DFT results

At the PBEsol ΔSCF on r²SCAN+rVV10 geometries level, a C atom (in C10H14IrO4; bonded to O and 2 C; one of 4 alike) of the adsorbed product of the step O-H* + Ir(acac)3 → O-Ir(acac)2* + Hacac on hydroxylated monoclinic HfO2(-111), with 2.3 terminal OH and 2.3 bridging OH per nm² (coverage 0.76 per nm²) (remark: its lab check passed, but had no case like this; the product may have lower forms; less sure, as electrons probably drifted into a level that the hole pulls down) shows a C 1s core-level binding energy (CLBE, from the surface's pre-adsorption vacuum level, aligned to one measured peak) of 291.50 eV.
According to PBEsol ΔSCF on r²SCAN+rVV10 geometries, a C atom (in a molecule with no bond to the surface; bonded to H, 2 C and Pt; one of 4 alike) of intact adsorbed Pt(MeCp)Me3 on a-Al2O3 with OH coverage of 7.2 nm⁻² (surface concentration Γ = 0.90 nm⁻²) (remark: its lab check passed, but had no case like this; one small patch, and a learned potential made the glass; the surface is metastable, as it has a lower form) has a C 1s core-level binding energy (CLBE, from the surface's pre-adsorption vacuum level, aligned to one measured peak) of 289.39 eV.
According to PBEsol ΔSCF on r²SCAN+rVV10 geometries, a C atom (bonded to 2 H, N and C; C-N 1.46 Å, C-C 1.53 Å; one of 5 alike) of intact adsorbed Hf(NEt2)4 on O-precovered Ru(0001) (0.25 ML, hcp sites, 2×2) (surface concentration Γ = 0.57 nm⁻²) (remark: its lab check passed, but had no case like this; a charge-transfer final state, so the main line may lie higher) has a C 1s core-level binding energy relative to EF (calibrated against one experimental peak) of 285.47 eV.
At the HSE06 ΔSCF on r²SCAN+rVV10 geometries level, a C atom (bonded to H, 2 C and Ru; C-C 1.44 to 1.49 Å, C-Ru 2.22 Å; one of 2 alike) of intact adsorbed Ru(EtCp)2 on clean (100) surface of germanium with p(2×2) ordering of buckled dimers (surface concentration Γ = 0.78 nm⁻²) (remark: its lab check passed, but had no case like this; partly dissociated, with a bond stretched by over 18%) shows a C 1s core-level binding energy (CLBE, from the surface's pre-adsorption vacuum level, aligned to one measured peak) of 289.03 eV.
According to PBEsol ΔSCF on r²SCAN+rVV10 geometries, a C atom (bonded to 3 H and Hf) of intact adsorbed HfCp2Me2 on dried amorphous SiO2 substrate with exposed, strained silicon sites and 1.4 × 10¹⁴ free OH groups per cm² (surface concentration Γ = 0.69 nm⁻²) (remark: its lab check passed, but had no case like this; one small patch, and a learned potential made the glass; the surface is metastable, as it has a lower form; partly dissociated, with a bond stretched by over 18%; at best metastable, as a reacted form is lower) has a C 1s core-level binding energy (CLBE, from the surface's pre-adsorption vacuum level, aligned to one measured peak) of 290.06 eV.
At the RPBE ΔSCF on r²SCAN+rVV10 geometries level, a C atom (in C6H18N3Ti; bonded to 3 H and N; one of 6 alike) of the adsorbed product of the step Ti(NMe2)4 → Ti(NMe2)3* + NMe2* on clean (111) surface of nickel (surface concentration Γ = 1.20 nm⁻²) (remark: its lab check passed, but had no case like this; the product may have lower forms; the hole is probably overscreened in this small cell; a charge-transfer final state, so the main line may lie higher) shows a C 1s core-level binding energy relative to EF (calibrated against one experimental peak) of 285.99 eV.
According to HSE06 ΔSCF on r²SCAN+rVV10 geometries, a C atom (in C2H5; bonded to 2 H and C, and to Si of the surface) of reacted C2H6 (split into C2H5 (on Si) and H (on N)) on bare β-Si3N4(0001) (coverage 0.67 per nm²) (remark: its lab check passed, but had no case like this; the surface is metastable, as it has a lower form; other products may be lower) has a C 1s core-level binding energy (CLBE, from the surface's pre-adsorption vacuum level, aligned to one measured peak) of 289.15 eV.
According to HSE06 ΔSCF on r²SCAN+rVV10 geometries, a C atom (bonded to 3 H and In; one of 3 alike) of intact adsorbed InMe3 on AlN(10-10) with one NH2 on each surface Al atom and one H on each surface N atom (surface concentration Γ = 1.08 nm⁻²) (remark: its lab check passed, but had no case like this) has a C 1s core-level binding energy (CLBE, from the surface's pre-adsorption vacuum level, aligned to one measured peak) of 287.51 eV.
At the RPBE ΔSCF on r²SCAN+rVV10 geometries level, a C atom (bonded to 3 H and Si; one of 3 alike) of intact adsorbed SiMe3(NEt2) on clean (110) surface of tungsten (surface concentration Γ = 0.88 nm⁻²) (remark: its lab check passed, but had no case like this) shows a C 1s core-level binding energy relative to EF (calibrated against one experimental peak) of 284.17 eV.
At the HSE06 ΔSCF on r²SCAN+rVV10 geometries level, a C atom (bonded to 2 H and C, and to Si of the surface) of intact adsorbed C2H4 on clean Si0.5Ge0.5(100)-p(2×2) with buckled dimers (surface concentration Γ = 0.82 nm⁻²) (remark: one random arrangement of the alloy) shows a C 1s core-level binding energy (CLBE, from the surface's pre-adsorption vacuum level, aligned to one measured peak) of 288.73 eV.
At the r²SCAN ΔSCF on r²SCAN+rVV10 geometries level, a C atom (in C12H27HfO3; bonded to O and 3 C; one of 3 alike) of reacted Hf(OtBu)4 (split into C12H27HfO3 (on O) and C4H9O (on Mo)) on (110) surface of molybdenum with a 2×1 superstructure of oxygen in threefold hollows at half-monolayer coverage (surface concentration Γ = 0.55 nm⁻²) (remark: its lab check passed, but had no case like this; other products may be lower) shows a C 1s core-level binding energy relative to EF (calibrated against one experimental peak) of 286.31 eV.
At the PBEsol ΔSCF on r²SCAN+rVV10 geometries level, a C atom (bonded to 3 H and Al; C-Al 1.99 Å) of intact adsorbed AlMe2Cl on hydroxylated monoclinic ZrO2 (-111) facet with 4.5 μ-OH groups per nm² (surface concentration Γ = 0.75 nm⁻²) (remark: its lab check passed, but had no case like this; partly dissociated, with a bond stretched by over 18%; a bond of the surface opens) shows a C 1s core-level binding energy (CLBE, from the surface's pre-adsorption vacuum level, aligned to one measured peak) of 288.10 eV.